RbNaMgO2 (C2/c, monoclinic), +3% (001) biaxial strain, out-of-plane dimension fixed
functional: TM
E(ε) − E(0): 10.24 meV atom⁻¹
average in-plane stress (σ_xx + σ_yy)/2 (tensile > 0): 3.305 GPa

ordered Sc0.5In0.5N (Pmn2_1, orthorhombic)
functional: PET-OMAD-S (machine-learned potential)
bulk modulus K: 136 GPa

NbAl (Cmcm, orthorhombic)
functional: HSEsol
atomic volume: 16.4 Å³/atom

Hf2SnSTe3Se2 (P1, triclinic)
functional: r²SCAN+D3(BJ)
atomic volume: 29.5 Å³/atom

MgIn2S4 (I-42m), on the lattice of MgIn2Se4
functional: LDA
computed smallest direct gap: 1.321 eV

Pb4S2SeTe (R3m, rhombohedral)
functional: PBEsol
wavenumber of the lowest-lying optical phonon at the Brillouin zone centre (negative if imaginary): 35.40 1/cm

Rb2PdOSe (Imm2, orthorhombic)
functional: r²SCAN
hole eff. mass (directional harmonic avg.): 1.451 m₀

Sc2PtPd (P4/mmm, tetragonal)
functional: HSE12s
computed band gap: 0.00 eV